DFT results

At the r²SCAN+rVV10 level, Cu2NaSb2Sr (P-3m1, no. 164) shows a density of 5.38 g cm⁻³, an E_compound − E_competing phases of 49 meV/atom, a cohesive energy of the solid of 3.33 eV per atom and a Fermi-level density of states of 0.24 per eV per atom.

According to r2SCAN, F4LiLu (Pnma, no. 62) has a density of 6.58 g cm⁻³, an E_compound − E_competing phases of 62 meV/atom and a cohesive energy of the solid of 5.52 eV per atom. As measured, F4LiLu (scheelite, I41/a) has a density of 6.186 g/cm³ (300 K).

At the PBEsol level, Li3Y2Zr5N9 (R3m) shows a density of 5.80 g cm⁻³, an E_compound − E_competing phases of 51 meV/atom and a Fermi-level density of states of 0.14 per eV per atom.

At the r2SCAN level, C3TiW2 (R-3m, no. 166) shows a density of 12.32 g cm⁻³, a cohesive energy of the solid of 7.62 eV per atom and a Fermi-level density of states of 0.226 per eV per atom.

At the r2SCAN level, KInSn2Ge3 (Cmc21) shows a density of 5.21 g cm⁻³, a cohesive energy of the solid of 3.20 eV per atom and a Fermi-level density of states of 0.011 per eV per atom.

At the r2SCAN level, As2Ge (P-42_1m, no. 113) shows a density of 4.89 g cm⁻³, an E_compound − E_competing phases of 22 meV/atom and a cohesive energy of the solid of 3.25 eV per atom.

At the r2SCAN level, Li2HfTiRhIrGeSi (R3m) shows a density of 9.36 g cm⁻³, an E_compound − E_competing phases of 44 meV/atom and a cohesive energy of the solid of 5.22 eV per atom.

At the r2SCAN level, CLiSc3 (Pm-3m, no. 221) shows a density of 2.64 g cm⁻³, an E_compound − E_competing phases of 117 meV/atom and a Fermi-level density of states of 1.14 per eV per atom.

According to r2SCAN, P12SnZn16 (C2/c, no. 15) has a density of 4.63 g cm⁻³, an E_compound − E_competing phases of 31 meV/atom and a cohesive energy of the solid of 2.57 eV per atom.

At the r²SCAN+rVV10 level, STe4 (C2, no. 5) shows a density of 5.65 g cm⁻³, an E_compound − E_competing phases of 15 meV/atom and a cohesive energy of the solid of 2.60 eV per atom.

According to r²SCAN+rVV10, antifluorite Li2Te has a density of 3.45 g cm⁻³, an E_compound − E_competing phases of -243 meV/atom and a cohesive energy of the solid of 3.09 eV per atom. Experimentally, it has a density of 3.39 g/cm³ (fluorite, X-ray) and a cohesive energy of 2.97 eV per atom (heats of formation).

At the r²SCAN+rVV10 level, As4Cd5Mg (Pmmn, no. 59) shows a density of 5.85 g cm⁻³, an E_compound − E_competing phases of 2 meV/atom and a cohesive energy of the solid of 2.33 eV per atom.

According to r2SCAN, Al3Si2 (Pmma) has a density of 2.56 g cm⁻³, an E_compound − E_competing phases of 89 meV/atom, a cohesive energy of the solid of 3.94 eV per atom and a Fermi-level density of states of 0.28 per eV per atom.

According to r2SCAN, CaNi2O4 (P2_1/m, no. 11) has a density of 4.71 g cm⁻³, an E_compound − E_competing phases of 11 meV/atom and a cohesive energy of the solid of 4.97 eV per atom.

According to r2SCAN, InS2Ti (P6_3/mmc, no. 194) has a density of 4.54 g cm⁻³, an E_compound − E_competing phases of 55 meV/atom, a cohesive energy of the solid of 4.40 eV per atom and a Fermi-level density of states of 0.57 per eV per atom.

According to r2SCAN, Zn2SiO4 (I-42d) has a density of 4.67 g cm⁻³ and a cohesive energy of the solid of 4.96 eV per atom. In experiments on Zn2SiO4 (willemite, R-3), the density is 4 g/cm³ (specific gravity).

At the r2SCAN level, CdGa4N4O (R3m, no. 160) shows a density of 6.34 g cm⁻³, an E_compound − E_competing phases of 42 meV/atom and a cohesive energy of the solid of 4.16 eV per atom.

At the r²SCAN+rVV10 level, HfSn (P2_13, no. 198) (without spin polarization) shows a density of 11.13 g cm⁻³, a cohesive energy of the solid of 5.42 eV per atom and a Fermi-level density of states of 0.853 per eV per atom.

At the r²SCAN+rVV10 level, AgS2Y (P-3m1, no. 164) shows a density of 5.10 g cm⁻³, an E_compound − E_competing phases of 40 meV/atom and a cohesive energy of the solid of 4.95 eV per atom.

At the r2SCAN level, Al13Cu2W5 (I4/m, no. 87) shows a density of 8.03 g cm⁻³, an E_compound − E_competing phases of -7 meV/atom, a cohesive energy of the solid of 4.92 eV per atom and a Fermi-level density of states of 0.21 per eV per atom.

According to PBEsol, AuNaO8Sc2Zn4 (R-3m, no. 166) has a density of 5.97 g cm⁻³ and an E_compound − E_competing phases of 31 meV/atom.

According to PBEsol, CsNb6S8 (P-6) has a density of 5.80 g cm⁻³ and a Fermi-level density of states of 0.19 per eV per atom.

At the r²SCAN+rVV10 level, MgSbSc (P4/nmm, no. 129) shows a density of 4.62 g cm⁻³, an E_compound − E_competing phases of 102 meV/atom, a cohesive energy of the solid of 3.59 eV per atom and a Fermi-level density of states of 0.37 per eV per atom.

At the r²SCAN+U+rVV10 level, BCuF5 (P4/n, no. 85) shows a density of 3.82 g cm⁻³ and an E_compound − E_competing phases of -37 meV/atom.

At the r2SCAN level, C18La5Sr4 (C2/c, no. 15) shows a density of 4.32 g cm⁻³, a cohesive energy of the solid of 6.28 eV per atom and a Fermi-level density of states of 0.26 per eV per atom.

According to r2SCAN, AgLiSb (F-43m, no. 216) has a density of 6.06 g cm⁻³, an E_compound − E_competing phases of 41 meV/atom, a cohesive energy of the solid of 2.63 eV per atom and a Fermi-level density of states of 0.41 per eV per atom.

According to r²SCAN+rVV10, CaGe3Te4 (R3m, no. 160) has a density of 5.44 g cm⁻³, an E_compound − E_competing phases of 52 meV/atom and a cohesive energy of the solid of 3.53 eV per atom.

At the HSE06 level, BiO3Tm (C2/c, no. 15) shows a density of 8.99 g cm⁻³ and an E_compound − E_competing phases of 32 meV/atom.

According to r2SCAN, Ru2B3 (P63/mmc) has a density of 8.33 g cm⁻³, an E_compound − E_competing phases of -28 meV/atom, a cohesive energy of the solid of 6.59 eV per atom and a Fermi-level density of states of 0.19 per eV per atom. Experiment gives it a density of 8.32 g/cm³ (hexagonal, theoretical density from lattice).

At the r²SCAN+U level, Fe2O12Si3Sr3 (Ia-3d, no. 230) shows a density of 4.56 g cm⁻³ and an E_compound − E_competing phases of 46 meV/atom.

According to r2SCAN, BeSi3V2 (C222_1, no. 20) has a density of 4.47 g cm⁻³, an E_compound − E_competing phases of 128 meV/atom, a cohesive energy of the solid of 4.86 eV per atom and a Fermi-level density of states of 0.40 per eV per atom.

At the r2SCAN level, Mg3O8V2 (R-3m, no. 166) shows a density of 3.53 g cm⁻³, an E_compound − E_competing phases of 19 meV/atom and a cohesive energy of the solid of 5.68 eV per atom. As measured, Mg3O8V2 (orthorhombic, Cmce) has a density of 3.473 g/cm³ (calculated from X-ray cell).